First-principles data

Crystal, Space group, Case, Method, Remark, Result
SrAu2B2, Fddd, on the lattice of SrIr2B2, DFT (PBEsol), -, density of states within about 0.2 eV of the Fermi level 0.348 states/eV per atom
Ta4SnC2As, P-6m2, +2.4% biaxial strain in the (0001) plane, r2SCAN-L, -, density of states within about 0.2 eV of the Fermi level 0.342 states/eV per atom
Co3AgCu4, Cm, +1.12% shear strain between [100] and [010], HSE06 hybrid DFT, "doubtful: the cells may be in different spin or electronic states, so their differences needn't come from the stated change", density of states within about 0.2 eV of the Fermi level 0.233 states/eV per atom; spin polarisation near the Fermi level -7.54 %; largest spin moment on one atom 2.279 μB
Mo2ZnC, "R-3m, #166", fixed Cr2ZnC cell, r2SCAN meta-GGA, -, density of states within about 0.2 eV of the Fermi level 0.534 states/eV per atom; mean Fermi velocity 4.791 10⁵ m/s
W3Ir2Ni, "P4/mmm, #123", -, r2SCAN+rVV10, -, density of states within about 0.2 eV of the Fermi level 0.613 states/eV per atom
WHf2Si2C5, "R3m, #160", -, DFT (PBEsol), -, density of states within about 0.2 eV of the Fermi level 0.260 states/eV per atom
Ru2Co4Ag, "R3m, #160", -, optPBE-vdW, -, density of states within about 0.2 eV of the Fermi level 1.351 states/eV per atom; spin polarisation near the Fermi level -24.85 %; largest spin moment on one atom 1.646 μB
Sb2S2Te, I4/mmm, -, r2SCAN+D4, -, density of states within about 0.2 eV of the Fermi level 0.263 states/eV per atom
SrAu2Zn2, "P4/nmm, #129", -, TPSS, -, density of states within about 0.2 eV of the Fermi level 0.452 states/eV per atom
Pt2Co2GeSi3, "Pm, #6", -, r2SCAN meta-GGA, -, density of states within about 0.2 eV of the Fermi level 0.201 states/eV per atom
HfNi7, "P-6m2, #187", -, DFT-LDA, -, density of states within about 0.2 eV of the Fermi level 1.590 states/eV per atom; spin polarisation near the Fermi level -39.41 %; largest spin moment on one atom 0.293 μB
HfTaAg, P4/nmm, -, r2SCAN+SOC, -, density of states within about 0.2 eV of the Fermi level 0.807 states/eV per atom
La2PdNiSn2, "P-6m2, #187", -, r2SCAN meta-GGA, doubtful: it relaxed to a cell whose proportions differ from the given one's by over 8%, density of states within about 0.2 eV of the Fermi level 1.217 states/eV per atom
YCr2Si2, "I4/mmm, #139", +2% equibiaxial strain in (001), TM, -, "density of states within about 0.2 eV of the Fermi level 0.482 states/eV per atom; largest spin moment on one atom 2.405 μB; energy relative to the unstrained cell 8.895 meV/atom; mean in-plane stress, positive in tension 4.246 GPa"
La2Ir4GaSi3, P-4m2, -, TASK, -, density of states within about 0.2 eV of the Fermi level 0.521 states/eV per atom
Nb6AlSb, "Pm-3, #200", -, HSE06 hybrid DFT, -, density of states within about 0.2 eV of the Fermi level 1.068 states/eV per atom
Sr2Pt4SnGeSi2, P-4m2, -, optB88-vdW, -, density of states within about 0.2 eV of the Fermi level 0.433 states/eV per atom
Pu4SeS3, "Pm-3m, #221", +0.8% equibiaxial strain in (001), DFT (PBEsol), -, "density of states within about 0.2 eV of the Fermi level 3.244 states/eV per atom; spin polarisation near the Fermi level 89.72 %; largest spin moment on one atom 4.913 μB; mean in-plane stress, positive in tension 1.766 GPa"
InPSTe2, Imm2, at 0.5 GPa, r2SCAN meta-GGA, doubtful, density of states within about 0.2 eV of the Fermi level 0.312 states/eV per atom
WZnSi2, I-4m2, on the lattice of WZnAl2, DFT-LDA, -, density of states within about 0.2 eV of the Fermi level 0.617 states/eV per atom; mean Fermi velocity 4.182 10⁵ m/s
CuZr2Sb3, "P-4m2, #115", +2% equibiaxial strain in (001), DFT-LDA, -, "density of states within about 0.2 eV of the Fermi level 0.562 states/eV per atom; energy relative to the unstrained cell 9.076 meV/atom; mean in-plane stress, positive in tension 3.489 GPa"
TiPd2Ag4, C2/m, +1% uniaxial strain along [010], OFR2, -, density of states within about 0.2 eV of the Fermi level 0.474 states/eV per atom
CoAg5Al, "I4mm, #107", -, DFT (PBEsol), -, density of states within about 0.2 eV of the Fermi level 0.649 states/eV per atom; spin polarisation near the Fermi level -54.69 %; largest spin moment on one atom 1.751 μB
PuRu, "Pm-3m, #221", +1.6% axial strain in the [110] direction, r2SCAN meta-GGA, doubtful, "density of states within about 0.2 eV of the Fermi level 1.588 states/eV per atom; mean Fermi velocity 2.207 10⁵ m/s; spin polarisation near the Fermi level 67.12 %; largest spin moment on one atom 4.638 μB; energy relative to the unstrained cell 0.909 meV/atom; uniaxial stress, positive in tension 1.021 GPa"